Relaxed structures from a DFT study of interstitial H near the interface of Si3N4 on GaN(1-100)

They can include metastable forms and reference structures, such as a clean host or a free molecule. Learned potentials proposed many of the starting structures, and made any amorphous part.

A periodic cell (Ga80H19N150Si50, charge +1), relaxed in HSE06:
299
Lattice="12.7344 0 0 0 10.3688 0 -0.7444 -0.0573 24.4299" pbc="T T T"
H 7.733 9.911 -0.002
Ga 10.939 2.437 0.53
Ga 7.797 2.602 0.458
N 4.557 4.481 0.536
Ga 4.657 2.47 0.555
N 1.428 9.602 0.607
Ga 1.454 2.518 0.662
N 10.831 4.454 0.75
N 1.301 4.564 0.689
N 7.692 4.61 0.701
N 10.846 9.685 0.691
N 4.74 9.718 0.816
Ga 1.277 7.68 0.906
Ga 10.841 7.719 0.93
Ga 4.552 7.758 0.94
Ga 7.723 7.713 0.97
N 7.776 9.651 0.98
N 9.334 1.948 1.54
N 6.248 1.98 1.549
Ga 12.54 10.328 1.525
N 3.081 1.93 1.612
N 12.541 1.914 1.553
Ga 2.943 5.145 1.591
Ga 3.021 10.336 1.634
Ga 9.362 0.008 1.743
Ga 6.115 5.145 1.698
Ga 9.287 5.137 1.744
Ga 12.446 5.14 1.693
Ga 6.227 0.04 1.793
N 2.917 7.093 1.754
N 6.105 7.077 1.838
N 12.419 7.097 1.846
N 9.287 7.074 1.877
Ga 12.519 2.539 3.44
Ga 9.341 2.556 3.45
N 2.969 4.515 3.442
N 12.528 9.716 3.419
Ga 3.011 2.563 3.467
Ga 6.18 2.569 3.461
N 6.128 4.507 3.506
N 9.306 4.494 3.547
N 12.494 4.49 3.508
N 2.979 9.7 3.463
Ga 2.937 7.735 3.577
Ga 6.13 7.751 3.63
Ga 12.479 7.756 3.621
N 6.163 9.716 3.579
N 9.357 9.713 3.553
Ga 9.315 7.748 3.651
N 1.395 1.929 4.371
N 4.59 1.932 4.404
N 7.757 1.93 4.402
N 10.935 1.924 4.389
Ga 1.368 5.14 4.412
Ga 4.535 5.154 4.436
Ga 1.376 10.344 4.384
Ga 4.55 10.349 4.444
Ga 10.964 10.343 4.428
Ga 10.912 5.14 4.465
Ga 7.72 5.152 4.467
N 1.353 7.098 4.481
N 4.524 7.108 4.494
N 7.713 7.103 4.527
N 10.904 7.095 4.532
Ga 7.764 10.35 4.473
Ga 1.384 2.557 6.243
N 1.376 9.7 6.225
Ga 4.572 2.569 6.266
Ga 7.748 2.564 6.271
Ga 10.935 2.551 6.261
N 1.38 4.509 6.254
N 4.552 4.52 6.27
N 7.723 4.511 6.29
N 10.913 4.501 6.294
Ga 1.363 7.739 6.308
Ga 7.722 7.746 6.346
Ga 10.908 7.736 6.347
Ga 4.54 7.751 6.323
N 4.544 9.708 6.265
N 7.751 9.702 6.281
N 10.953 9.695 6.261
Ga 6.148 -0.017 7.167
N -0.199 1.915 7.186
N 2.974 1.932 7.183
N 6.156 1.938 7.206
N 9.344 1.92 7.189
Ga -0.215 5.132 7.199
Ga 9.313 5.138 7.227
Ga 2.964 5.152 7.207
Ga 6.137 5.158 7.225
N 2.95 7.106 7.222
N 6.126 7.112 7.243
N 9.307 7.092 7.245
N 12.51 7.088 7.219
Ga -0.194 10.329 7.19
Ga 2.95 10.345 7.179
Ga 9.354 10.334 7.174
Ga 9.345 2.549 9.049
Ga 2.981 2.58 9.035
N -0.21 4.483 9.032
Ga -0.242 7.721 9.046
Ga 2.951 7.752 9.048
N -0.181 9.678 9.023
N 2.959 9.709 9.008
N 6.15 9.722 8.974
N 9.344 9.677 8.981
Ga -0.192 2.532 9.051
Ga 6.162 2.589 9.067
N 2.983 4.529 9.051
N 6.144 4.533 9.06
N 9.294 4.497 9.063
Ga 9.286 7.722 9.079
Ga 6.131 7.766 9.077
Ga 4.565 0.029 9.871
Ga 7.756 -0.021 9.871
Ga 10.911 5.092 9.949
N 10.892 7.045 9.94
N 1.351 7.09 9.948
Ga 10.935 10.286 9.908
N 1.418 1.906 9.992
N 7.761 1.943 9.993
N 10.947 1.873 9.967
N 4.553 1.989 10.007
Ga 1.377 5.13 9.962
Ga 4.575 5.173 10.015
Ga 7.709 5.152 10.042
N 4.533 7.125 9.983
N 7.693 7.104 10.037
Ga 1.397 10.319 9.992
N 7.758 9.683 11.636
N 4.613 9.777 11.643
N 10.947 9.585 11.687
Ga 1.458 2.523 11.836
Ga 10.974 2.457 11.824
N 10.901 4.399 11.753
N 1.405 4.467 11.785
Ga 10.834 7.642 11.763
Ga 1.296 7.733 11.753
Ga 4.484 7.821 11.784
Ga 7.797 2.594 11.856
Ga 4.565 2.669 11.872
N 7.657 4.546 11.905
N 4.608 4.616 11.882
Ga 7.652 7.761 11.894
N 1.433 9.691 11.855
Ga 6.226 0.045 12.541
N 6.173 1.966 12.645
N -0.3 6.961 12.639
Ga 9.359 10.145 12.615
Ga -0.236 4.962 12.706
N 2.853 7.1 12.707
Ga -0.23 10.245 12.745
N 9.382 1.736 12.786
N -0.096 1.852 12.753
Ga 9.331 4.959 12.784
Ga 2.943 5.166 12.761
N 9.269 6.941 12.764
Ga 3.137 10.333 12.766
N 6 7.37 12.935
N 3.033 1.929 12.984
Ga 6.119 5.3 13.037
H 6.167 2.141 13.649
N 3.844 9.165 14.141
H 11.967 9.872 14.137
Si 2.671 7.982 14.228
N 8.966 9.199 14.202
Si -0.3 7.423 14.304
Si 5.457 8.554 14.348
N 9.301 3.883 14.369
N -0.306 4.049 14.352
N 3.168 4.35 14.415
Si 9.277 7.543 14.439
N 6.373 9.969 14.369
Si 9.583 2.194 14.502
Si -0.108 2.387 14.456
Si 2.908 2.668 14.649
N 1.058 8.45 14.62
N 6.016 5.001 14.991
N 10.878 7.507 14.964
N 11.167 1.779 15.12
Si 7.88 10.041 15.178
N 1.398 2.151 15.401
N 0.28 6.296 15.441
H 11.171 0.849 15.518
Si 4.473 4.432 15.524
N 8.421 6.321 15.489
N 8.585 1.23 15.621
N 2.874 7.154 15.695
N 4.261 2.665 15.817
Si 9.176 4.685 15.85
Si -0.366 4.827 15.85
N 5.579 7.582 15.754
H 10.932 7.262 15.944
Si 6.759 6.307 16.025
Si 1.274 7.455 16.098
H 7.326 3.518 16.436
N 10.772 4.849 16.516
N 7.701 9.044 16.541
Si 4.198 7.128 16.686
H 6.731 8.774 16.665
N 2.212 0.122 16.923
N 8.245 3.562 16.876
N 4.267 5.385 16.986
Si 1.603 1.771 17.14
H 1.571 4.871 17.118
N 0.637 4.495 17.234
Si 8.648 1.887 17.28
Si 4.408 2.253 17.474
N 0.793 8.034 17.58
H 9.906 9.784 17.598
N 6.609 6.267 17.899
Si 8.528 9.47 17.944
Si 1.02 9.732 17.867
N 4.765 0.613 18.033
N 12.032 9.952 17.953
Si 10.859 5.337 18.123
N 3.836 8.117 18.076
Si 3.417 9.852 18.103
N 2.836 2.525 18.155
Si 5.371 5.104 18.246
N 7.732 0.674 18.291
N 0.234 2 18.292
N 10.09 2.118 18.278
N 5.598 3.301 18.254
N 10.898 7.032 18.305
Si 12.069 8.213 18.463
Si 11.483 1.055 18.706
Si 0.366 3.709 18.728
H 2.338 6.191 18.803
Si 6.205 0.283 18.992
N 9.33 5.129 18.976
N 8.456 8.083 18.967
N 11.571 4.219 19.249
Si 6.853 7.519 19.266
N 2.072 9.853 19.266
Si 9.955 3.519 19.408
Si 9.53 6.839 19.385
Si 3.408 6.995 19.381
N 6.039 9.018 19.388
N 4.756 5.864 19.701
Si 5.776 2.793 19.913
Si 2.757 2.917 19.857
N 1.584 4.214 19.903
H 7.502 4.35 19.889
N -0.172 8.357 20.08
H 5.295 8.934 20.072
N 11.032 0.462 20.36
N 6.013 1.185 20.486
N 4.3 3.291 20.545
Si 1.455 8.88 20.517
H 1.986 0.881 20.587
N 6.947 3.854 20.59
N 2.793 7.798 20.792
N 9.437 2.828 20.931
H 12.071 3.313 20.942
N 2.12 1.801 20.989
N 9.958 6.882 21.009
N 6.856 7.245 21.003
Si 4.779 4.838 21.114
H 10.662 6.17 21.215
Si 11.855 9.51 21.158
H 6.98 6.286 21.291
Si 1.75 4.988 21.455
Si 10.599 1.701 21.559
N -0.653 2.521 21.576
N 0.685 9.792 21.787
Si 8.017 3.242 21.872
N 3.349 5.282 21.884
Si 0.946 2.297 22.144
Si 5.943 0.989 22.229
N 1.146 6.37 22.363
Si 9.778 7.822 22.386
Si 6.947 8.262 22.447
H 3.609 1.586 22.48
H 11.562 3.887 22.466
Si 2.631 7.385 22.479
N 10.97 9.058 22.527
N 1.248 3.891 22.639
N 8.509 9.033 22.65
N 5.577 4.853 22.689
N 5.742 9.622 22.692
N 7.097 2.1 22.9
N 8.445 4.597 22.863
N 11.459 4.828 22.866
N 2.67 9.148 23.077
N 4.319 1.279 23.17
N 10.117 1.317 23.196
Si 0.338 5.163 23.424
Si 4.084 5.305 23.445
Si 9.832 10.016 23.392
Si 1.205 10.062 23.373
Si 6.996 5.335 23.527
Si 4.154 9.864 23.496
N 1.038 1.376 23.564
Si 9.958 5.151 23.581
N 6.891 7.032 23.649
N 9.89 6.814 23.73
N 3.76 6.939 23.688
H 0.019 6.802 24.083

A periodic cell (Ga80H19N150Si50, charge +1), relaxed in HSE06:
299
Lattice="12.7344 0 0 0 10.3688 0 -0.7444 -0.0573 24.4299" pbc="T T T"
Ga 4.684 2.419 0.458
Ga 10.94 2.439 0.539
Ga 7.789 2.595 0.462
N 4.558 4.468 0.528
N 1.422 9.6 0.604
Ga 1.465 2.518 0.687
N 10.833 4.455 0.75
N 1.301 4.561 0.691
N 7.695 4.609 0.702
N 10.845 9.69 0.693
N 4.732 9.696 0.84
Ga 1.279 7.68 0.921
Ga 10.837 7.723 0.934
Ga 4.557 7.753 0.94
Ga 7.717 7.713 0.97
N 7.77 9.651 0.98
N 9.338 1.948 1.542
Ga 12.537 10.327 1.529
N 3.095 1.924 1.598
N 12.543 1.913 1.558
N 6.251 1.985 1.568
Ga 2.956 5.132 1.586
Ga 3.031 10.333 1.641
Ga 9.354 0.009 1.742
Ga 6.109 5.129 1.694
Ga 9.283 5.137 1.746
Ga 12.447 5.14 1.698
Ga 6.221 0.048 1.794
N 2.915 7.083 1.752
N 6.105 7.064 1.839
N 12.418 7.099 1.848
N 9.286 7.075 1.878
Ga 12.521 2.537 3.445
N 2.971 4.51 3.441
N 12.528 9.714 3.422
Ga 3.023 2.556 3.454
Ga 6.18 2.567 3.457
Ga 9.34 2.554 3.452
N 6.129 4.506 3.51
N 9.307 4.493 3.549
N 12.494 4.489 3.512
N 2.976 9.695 3.469
Ga 2.938 7.731 3.576
Ga 6.13 7.748 3.627
Ga 12.479 7.755 3.626
N 6.165 9.712 3.583
N 9.356 9.712 3.553
Ga 9.313 7.748 3.653
N 1.4 1.928 4.369
N 4.592 1.928 4.409
N 7.759 1.93 4.408
N 10.936 1.923 4.393
Ga 1.372 5.136 4.411
Ga 4.537 5.151 4.436
Ga 1.377 10.343 4.386
Ga 4.552 10.345 4.445
Ga 10.962 10.343 4.428
Ga 10.912 5.139 4.466
Ga 7.718 5.15 4.467
N 1.354 7.095 4.482
N 4.524 7.104 4.495
N 7.714 7.101 4.529
N 10.904 7.095 4.534
Ga 7.762 10.35 4.474
Ga 1.387 2.556 6.24
N 1.375 9.698 6.228
Ga 4.573 2.567 6.265
Ga 7.749 2.563 6.272
Ga 10.935 2.55 6.263
N 1.381 4.508 6.256
N 4.552 4.518 6.272
N 7.723 4.511 6.293
N 10.913 4.5 6.297
Ga 1.364 7.738 6.308
Ga 4.54 7.749 6.323
Ga 7.722 7.746 6.347
Ga 10.908 7.735 6.349
N 4.544 9.706 6.269
N 7.752 9.701 6.285
N 10.952 9.695 6.264
Ga 6.148 -0.018 7.168
N -0.197 1.915 7.188
N 2.974 1.931 7.185
N 6.156 1.938 7.209
N 9.345 1.92 7.194
Ga -0.214 5.132 7.199
Ga 9.313 5.138 7.228
Ga 2.965 5.151 7.207
Ga 6.137 5.157 7.225
N 2.95 7.105 7.224
N 6.126 7.111 7.246
N 9.308 7.092 7.248
N 12.511 7.088 7.222
Ga -0.194 10.329 7.191
Ga 2.95 10.344 7.18
Ga 9.354 10.334 7.176
Ga 2.981 2.58 9.035
N -0.21 4.484 9.034
Ga -0.242 7.722 9.047
Ga 2.951 7.753 9.049
N -0.182 9.679 9.027
N 2.959 9.709 9.011
N 6.15 9.723 8.978
N 9.345 9.678 8.985
Ga -0.192 2.532 9.051
Ga 9.345 2.55 9.05
Ga 6.162 2.589 9.067
N 2.983 4.529 9.053
N 6.143 4.533 9.063
N 9.293 4.498 9.067
Ga 9.286 7.723 9.081
Ga 6.131 7.766 9.078
Ga 4.565 0.03 9.873
Ga 7.755 -0.02 9.873
Ga 10.911 5.093 9.95
N 10.892 7.047 9.945
Ga 10.935 10.287 9.91
N 1.418 1.907 9.994
N 7.761 1.944 9.997
N 10.948 1.874 9.97
N 4.553 1.99 10.01
Ga 1.377 5.131 9.963
Ga 4.575 5.174 10.016
Ga 7.708 5.153 10.043
N 1.351 7.092 9.952
N 4.532 7.126 9.987
N 7.693 7.105 10.04
Ga 1.397 10.32 9.993
N 7.758 9.685 11.64
N 4.612 9.778 11.647
N 10.947 9.587 11.693
Ga 1.458 2.526 11.835
Ga 10.972 2.459 11.825
N 10.9 4.402 11.756
N 1.405 4.47 11.788
Ga 10.835 7.644 11.767
Ga 1.296 7.735 11.756
Ga 4.484 7.822 11.785
Ga 7.795 2.596 11.857
Ga 4.566 2.671 11.871
N 7.656 4.549 11.909
N 4.607 4.618 11.886
Ga 7.65 7.763 11.895
N 1.432 9.693 11.859
Ga 6.225 0.047 12.543
N 6.172 1.968 12.647
N -0.299 6.964 12.647
Ga 9.358 10.148 12.619
Ga -0.237 4.965 12.706
N 2.852 7.103 12.713
Ga -0.23 10.249 12.746
N 9.381 1.739 12.791
N -0.097 1.856 12.755
Ga 9.33 4.962 12.786
Ga 2.942 5.168 12.763
N 9.268 6.944 12.768
Ga 3.136 10.334 12.767
N 5.999 7.373 12.94
N 3.032 1.931 12.986
Ga 6.119 5.302 13.038
H 6.166 2.144 13.651
N 3.841 9.169 14.147
H 11.974 9.88 14.142
Si 2.67 7.984 14.233
N 8.965 9.204 14.208
Si -0.3 7.426 14.312
N 9.299 3.887 14.373
N -0.304 4.054 14.355
N 3.166 4.353 14.42
Si 9.276 7.547 14.441
Si 5.455 8.558 14.351
N 6.371 9.973 14.372
Si 9.581 2.198 14.506
Si -0.11 2.391 14.454
Si 2.91 2.67 14.646
N 1.057 8.453 14.631
N 6.015 5.007 14.996
N 10.876 7.511 14.968
N 11.166 1.786 15.126
Si 7.877 10.046 15.182
N 1.398 2.151 15.4
H 11.171 0.852 15.515
Si 4.473 4.436 15.526
N 0.274 6.303 15.457
N 8.419 6.327 15.494
N 8.583 1.236 15.627
N 2.874 7.155 15.701
N 4.267 2.665 15.813
N 5.575 7.587 15.761
Si 9.172 4.689 15.852
Si -0.37 4.83 15.851
H 10.928 7.274 15.95
Si 6.758 6.315 16.029
Si 1.275 7.46 16.107
H 7.324 3.525 16.451
N 10.77 4.852 16.519
N 7.693 9.055 16.548
Si 4.197 7.13 16.693
H 6.722 8.789 16.673
N 2.217 0.128 16.935
N 8.246 3.567 16.884
N 4.264 5.385 16.993
Si 1.602 1.774 17.132
H 1.572 4.856 17.112
N 0.638 4.481 17.231
Si 8.644 1.89 17.286
Si 4.427 2.248 17.466
N 0.807 8.039 17.595
H 9.901 9.797 17.596
N 6.609 6.274 17.9
Si 8.523 9.48 17.949
Si 1.024 9.738 17.876
N 4.769 0.615 18.041
N 12.036 9.952 17.957
N 2.843 2.536 18.138
Si 10.85 5.346 18.123
N 3.828 8.118 18.086
Si 3.426 9.855 18.113
Si 5.377 5.107 18.249
N 7.729 0.681 18.305
N 0.245 1.992 18.313
N 10.092 2.122 18.281
N 5.602 3.302 18.255
N 10.901 7.038 18.308
Si 12.075 8.213 18.471
Si 11.476 1.049 18.712
Si 0.348 3.705 18.722
H 2.341 6.19 18.834
Si 6.205 0.287 19.026
N 9.326 5.139 18.98
N 8.459 8.089 18.965
N 11.565 4.228 19.247
Si 6.857 7.524 19.273
N 2.073 9.883 19.285
Si 9.949 3.526 19.41
Si 9.531 6.85 19.391
Si 3.418 6.998 19.399
N 6.034 9.018 19.406
N 4.76 5.861 19.706
Si 2.793 2.997 19.796
Si 5.783 2.782 19.915
N 1.564 4.196 19.914
H 7.492 4.36 19.9
N -0.164 8.357 20.087
H 5.351 8.945 20.154
N 11.022 0.448 20.359
H 1.891 0.938 20.477
N 5.996 1.188 20.51
N 4.298 3.294 20.531
Si 1.46 8.884 20.525
N 6.94 3.855 20.597
N 2.799 7.808 20.804
N 9.441 2.836 20.934
N 2.179 1.783 21
H 12.062 3.362 20.95
N 9.967 6.892 21.011
N 6.874 7.237 21.003
Si 4.798 4.839 21.124
H 10.669 6.179 21.217
Si 11.855 9.507 21.166
H 7.067 6.289 21.288
Si 10.597 1.698 21.547
N -0.631 2.505 21.492
Si 1.752 5.008 21.467
H 2.981 1.51 21.592
N 0.69 9.816 21.782
Si 8.012 3.239 21.886
N 3.354 5.247 21.881
Si 0.898 2.332 22.189
Si 5.882 1.013 22.296
N 1.155 6.388 22.37
Si 9.78 7.826 22.394
Si 6.94 8.272 22.447
H 11.552 3.901 22.469
Si 2.631 7.432 22.503
N 10.982 9.056 22.538
N 1.228 3.911 22.639
N 5.579 4.858 22.694
N 8.518 9.035 22.65
N 5.739 9.598 22.672
N 7.104 2.108 22.909
N 8.446 4.606 22.858
N 11.456 4.836 22.86
N 2.676 9.174 23.087
N 10.142 1.321 23.19
N 4.381 1.262 23.253
Si 0.329 5.194 23.441
Si 4.077 5.299 23.446
Si 9.836 10.02 23.392
Si 1.206 10.065 23.38
Si 6.997 5.339 23.532
Si 4.172 9.919 23.52
N 1.02 1.384 23.562
Si 9.952 5.154 23.584
N 6.899 7.035 23.648
N 9.9 6.816 23.733
N 3.751 6.932 23.687
H -0.006 6.768 24.108
H 6.972 9.851 24.427

A periodic cell (Ga80H19N150Si50, net moment 1 μB), relaxed in HSE06:
299
Lattice="12.7344 0 0 0 10.3688 0 -0.7444 -0.0573 24.4299" pbc="T T T"
Ga 4.681 2.417 0.45
Ga 10.932 2.428 0.534
Ga 7.78 2.59 0.453
N 4.553 4.466 0.527
N 1.423 9.605 0.616
Ga 1.461 2.521 0.657
N 1.291 4.569 0.687
N 7.686 4.606 0.701
N 10.838 9.681 0.708
N 10.823 4.446 0.755
N 4.729 9.686 0.85
Ga 1.273 7.681 0.907
Ga 4.548 7.746 0.927
Ga 10.832 7.717 0.939
Ga 7.71 7.708 0.964
N 7.764 9.647 0.981
N 9.33 1.945 1.548
Ga 12.537 10.329 1.524
N 3.09 1.927 1.596
N 12.54 1.914 1.556
N 6.248 1.987 1.578
Ga 2.948 5.132 1.573
Ga 3.027 10.335 1.635
Ga 9.348 0.007 1.742
Ga 6.098 5.125 1.685
Ga 9.274 5.133 1.741
Ga 12.441 5.137 1.69
Ga 6.215 0.05 1.79
N 2.909 7.082 1.751
N 6.097 7.061 1.837
N 12.414 7.095 1.849
N 9.276 7.071 1.883
Ga 12.521 2.537 3.435
Ga 3.021 2.557 3.443
Ga 9.336 2.554 3.447
N 2.968 4.512 3.438
N 12.526 9.715 3.425
Ga 6.179 2.569 3.454
N 6.126 4.508 3.51
N 9.304 4.494 3.549
N 12.491 4.49 3.511
N 2.976 9.697 3.471
Ga 2.936 7.733 3.567
Ga 6.126 7.749 3.619
Ga 12.478 7.756 3.62
N 6.164 9.713 3.584
N 9.353 9.712 3.558
Ga 9.309 7.749 3.651
N 1.399 1.931 4.368
N 4.589 1.931 4.408
N 7.758 1.932 4.412
N 10.936 1.925 4.392
Ga 1.37 5.138 4.403
Ga 4.534 5.153 4.429
Ga 1.377 10.345 4.381
Ga 4.551 10.348 4.44
Ga 10.962 10.344 4.424
Ga 10.91 5.139 4.46
Ga 7.715 5.152 4.462
N 1.353 7.097 4.481
N 4.521 7.107 4.494
N 7.709 7.103 4.529
N 10.902 7.096 4.533
Ga 7.76 10.352 4.472
Ga 1.388 2.559 6.234
N 1.378 9.702 6.228
Ga 4.574 2.57 6.259
Ga 7.751 2.566 6.269
Ga 10.937 2.553 6.257
N 1.383 4.512 6.253
N 4.554 4.522 6.27
N 7.725 4.514 6.292
N 10.915 4.503 6.295
Ga 1.365 7.741 6.303
Ga 7.722 7.748 6.343
Ga 10.909 7.738 6.344
Ga 4.542 7.752 6.318
N 4.547 9.709 6.268
N 7.754 9.704 6.285
N 10.954 9.698 6.263
Ga 6.151 -0.014 7.165
N -0.195 1.919 7.186
N 2.976 1.935 7.182
N 6.159 1.942 7.207
N 9.348 1.923 7.193
Ga -0.212 5.135 7.194
Ga 9.315 5.141 7.225
Ga 2.967 5.155 7.202
Ga 6.14 5.16 7.221
N 2.952 7.109 7.222
N 6.127 7.115 7.245
N 9.309 7.095 7.246
N 12.512 7.092 7.219
Ga -0.191 10.333 7.187
Ga 2.953 10.348 7.176
Ga 9.356 10.337 7.173
Ga -0.187 2.536 9.047
Ga 2.987 2.585 9.03
Ga 9.351 2.553 9.049
N -0.205 4.488 9.031
N 2.989 4.534 9.049
Ga -0.238 7.726 9.043
Ga 2.957 7.757 9.045
N -0.177 9.683 9.024
N 2.966 9.714 9.008
N 6.157 9.726 8.975
N 9.349 9.682 8.983
Ga 6.169 2.594 9.064
N 6.151 4.537 9.06
N 9.299 4.502 9.064
Ga 9.29 7.726 9.077
Ga 6.137 7.77 9.076
Ga 4.573 0.034 9.869
Ga 7.761 -0.016 9.872
Ga 10.916 5.096 9.949
N 10.896 7.05 9.938
N 1.357 7.096 9.945
Ga 10.94 10.291 9.907
N 1.424 1.912 9.988
N 7.767 1.947 9.996
N 10.953 1.879 9.969
N 4.56 1.994 10.003
Ga 1.383 5.135 9.96
Ga 4.582 5.179 10.011
Ga 7.715 5.156 10.044
N 4.538 7.131 9.983
N 7.699 7.108 10.039
Ga 1.403 10.325 9.989
N 7.767 9.688 11.639
N 4.625 9.783 11.641
Ga 1.305 7.74 11.75
N 10.953 9.59 11.687
Ga 1.468 2.529 11.832
Ga 10.982 2.462 11.827
N 10.91 4.404 11.754
N 1.415 4.474 11.783
Ga 10.838 7.648 11.761
Ga 4.496 7.827 11.784
Ga 7.808 2.597 11.86
Ga 4.578 2.675 11.865
N 7.668 4.55 11.907
N 4.62 4.623 11.877
Ga 7.661 7.765 11.897
N 1.442 9.698 11.851
Ga 6.236 0.049 12.547
N 6.182 1.97 12.645
N -0.293 6.972 12.628
Ga 9.367 10.149 12.622
N -0.086 1.857 12.748
Ga -0.226 4.971 12.707
N 2.863 7.107 12.702
Ga -0.221 10.252 12.743
N 9.392 1.74 12.792
Ga 9.341 4.96 12.792
Ga 2.955 5.173 12.757
N 9.278 6.944 12.767
Ga 3.148 10.337 12.761
N 6.01 7.375 12.935
N 3.049 1.934 12.967
Ga 6.13 5.305 13.042
H 6.171 2.149 13.649
N 3.857 9.17 14.135
H 11.971 9.874 14.132
Si 2.683 7.988 14.226
N 8.968 9.199 14.203
N -0.3 4.054 14.349
Si -0.289 7.439 14.292
N 9.309 3.884 14.374
N 3.191 4.354 14.406
Si 9.285 7.544 14.445
Si 5.469 8.559 14.354
N 6.385 9.975 14.375
Si 9.597 2.194 14.514
Si -0.091 2.394 14.452
Si 2.933 2.672 14.632
N 1.072 8.462 14.611
N 6.031 5.005 14.992
N 10.89 7.519 14.96
N 11.186 1.784 15.117
Si 7.893 10.045 15.191
N 1.425 2.155 15.37
N 0.296 6.303 15.405
Si 4.49 4.43 15.524
N 8.432 6.322 15.493
H 11.194 0.878 15.568
N 8.611 1.227 15.638
N 2.885 7.157 15.69
N 4.284 2.661 15.801
Si -0.356 4.844 15.843
N 5.585 7.582 15.754
Si 9.19 4.683 15.86
H 10.951 7.281 15.941
Si 6.769 6.312 16.034
Si 1.281 7.456 16.089
H 7.348 3.51 16.496
N 10.786 4.864 16.515
N 7.708 9.046 16.549
Si 4.205 7.122 16.691
H 6.734 8.795 16.682
N 2.231 0.114 16.901
N 8.284 3.553 16.895
N 4.273 5.379 16.983
Si 1.64 1.768 17.102
H 1.587 4.925 17.114
N 0.65 4.556 17.228
Si 8.69 1.876 17.313
Si 4.432 2.247 17.466
N 0.793 8.026 17.566
H 9.919 9.776 17.599
N 6.612 6.263 17.897
Si 1.041 9.723 17.854
N 4.788 0.608 18.029
Si 8.541 9.468 17.957
N 12.05 9.95 17.955
N 2.855 2.526 18.126
Si 10.867 5.345 18.128
N 3.849 8.105 18.079
Si 3.436 9.848 18.1
N 0.23 2.058 18.156
N 5.626 3.297 18.235
N 7.75 0.669 18.306
N 10.128 2.107 18.314
Si 5.375 5.097 18.251
N 10.907 7.039 18.313
Si 12.082 8.218 18.472
Si 0.379 3.731 18.698
Si 11.552 1.036 18.78
H 2.338 6.198 18.84
Si 6.219 0.282 19.023
N 9.344 5.132 18.985
N 8.463 8.074 18.966
N 11.587 4.228 19.243
N 2.092 9.843 19.239
Si 6.861 7.514 19.273
Si 9.973 3.517 19.421
Si 9.541 6.841 19.399
Si 3.418 7.002 19.406
N 6.045 9.012 19.398
N 4.76 5.854 19.708
H 0.253 0.994 19.846
Si 2.756 2.897 19.843
Si 5.791 2.772 19.902
N 1.575 4.182 19.899
H 7.5 4.354 19.897
N -0.158 8.364 20.085
H 5.351 8.941 20.136
N 10.917 0.387 20.411
N 6.019 1.179 20.507
N 4.306 3.265 20.496
Si 1.467 8.923 20.517
N 6.942 3.851 20.589
N 2.802 7.822 20.808
N 9.435 2.835 20.942
H 12.033 3.319 20.948
N 2.072 1.819 20.965
N 9.977 6.889 21.019
N 6.877 7.23 21.001
Si 4.774 4.797 21.11
H 10.681 6.179 21.228
Si 11.842 9.481 21.191
H 2.664 1.062 21.267
H 6.962 6.269 21.291
N 12.06 2.494 21.537
Si 1.74 4.976 21.457
Si 10.569 1.679 21.57
N 0.674 9.78 21.808
Si 8.007 3.237 21.879
N 3.34 5.204 21.878
Si 0.925 2.308 22.139
Si 5.88 1.012 22.297
N 1.152 6.377 22.359
Si 9.771 7.813 22.406
Si 6.932 8.266 22.443
H 11.54 3.901 22.46
Si 2.609 7.441 22.497
N 1.18 3.907 22.633
N 10.982 9.026 22.577
N 5.57 4.851 22.684
N 8.511 9.022 22.656
N 5.737 9.59 22.668
N 7.105 2.107 22.908
N 8.434 4.6 22.862
N 11.435 4.838 22.861
N 2.678 9.179 23.096
N 10.111 1.306 23.215
N 4.424 1.252 23.303
Si 0.315 5.185 23.42
Si 4.064 5.29 23.43
Si 9.827 10.002 23.403
Si 1.205 10.074 23.384
Si 6.983 5.333 23.526
Si 4.177 9.92 23.526
N 1.013 1.384 23.555
Si 9.937 5.144 23.586
N 6.88 7.029 23.647
N 9.869 6.803 23.748
N 3.731 6.921 23.677
H -0.002 6.805 24.082
H 6.964 9.845 24.426
